WC predicts that monoclinic Rb4PtAsP (C2/m) has a DOS within ~0.4 eV of E_F of 0.701 states/eV per atom.